Simulation summary

Formula  Space group  System  Method  Result  observed
tetragonal Mg2CrH8 (magnesium chromium hydride)  I-42m, No. 121  -  GGA-PBEsol  density 2.22 g/cm³  -
cubic Na8Se3S  Pm-3m, No. 221  -  r²SCAN  density 2.49 g/cm³; energy above competing phases 3 meV/atom; cohesive energy 2.86 eV/atom  -
trigonal Mo2Cr2Si2N7  P-3m1, No. 164  -  r²SCAN  density 5.79 g/cm³; cohesive energy 5.61 eV/atom; states at Fermi level 0.17 per eV per atom  -
HfTa4Ge3B  P-31m  no spin  GGA-PBE  density 13.25 g/cm³; cohesive energy 6.77 eV/atom; states at Fermi level 0.34 per eV per atom  -
monoclinic Ni3Ru2Os2O12 (nickel ruthenium osmium oxide)  C2/m, No. 12  -  GGA-PBE  density 7.94 g/cm³; energy above competing phases 44 meV/atom; cohesive energy 5.22 eV/atom; states at Fermi level 0.85 per eV per atom  -
rhombohedral InSeI  R3m, No. 160  -  r2SCAN+rVV10  density 5.20 g/cm³; energy above competing phases 28 meV/atom; cohesive energy 2.90 eV/atom  InSeI (tetragonal, I41/a): density 4.69 g/cm³ (experimental density, not X-ray)
orthorhombic intermetallic GdAu  Cmcm, No. 63  -  r²SCAN  density 12.23 g/cm³; energy above competing phases 34 meV/atom; cohesive energy 4.57 eV/atom; states at Fermi level 0.66 per eV per atom  -
monoclinic CsBeIrF6 (cesium beryllium iridium fluoride)  P21/m, No. 11  -  r²SCAN  density 4.98 g/cm³; energy above competing phases 98 meV/atom; cohesive energy 4.40 eV/atom  -
rhombohedral Nd2N (neodymium nitride)  R-3m, No. 166  -  optB86b-vdW  density 7.04 g/cm³; energy above competing phases 63 meV/atom; states at Fermi level 0.71 per eV per atom  -
orthorhombic BaGdLuO4 (barium gadolinium lutetium oxide)  Cmcm, No. 63  -  r²SCAN  density 7.89 g/cm³; energy above competing phases 39 meV/atom; cohesive energy 6.60 eV/atom  -
cubic intermetallic Li2HgSn  F-43m, No. 216  -  r²SCAN  density 7.16 g/cm³; energy above competing phases 3 meV/atom; cohesive energy 2.07 eV/atom; states at Fermi level 0.07 per eV per atom  -
cubic LiBC4N4  P-43m, No. 215  -  r²SCAN  density 1.22 g/cm³; energy above competing phases 442 meV/atom; cohesive energy 5.77 eV/atom  density 1.228 g/cm³ (cubic, calculated from X-ray cell)
rhombohedral Ba3GeWO8  R3m, No. 160  -  r²SCAN  density 6.16 g/cm³; energy above competing phases 28 meV/atom; cohesive energy 5.89 eV/atom  -
tetragonal MgF2 (magnesium fluoride)  P42/mmc, No. 131  -  GGA-PBE  density 0.90 g/cm³; energy above competing phases 210 meV/atom; cohesive energy 4.58 eV/atom  MgF2 (P42/mnm): density 3.148 g/cm³ (theoretical density), cohesive energy 4.91 eV per atom (heats of formation)
rhombohedral K2CuPd3O6 (potassium copper palladium oxide)  R-3m, No. 166  -  r²SCAN  density 4.82 g/cm³; energy above competing phases 16 meV/atom; cohesive energy 3.85 eV/atom; states at Fermi level 0.15 per eV per atom  -
trigonal GdScWO6 (gadolinium scandium tungsten oxide)  P321, No. 150  -  r2SCAN+U  density 6.97 g/cm³; energy above competing phases -5 meV/atom  -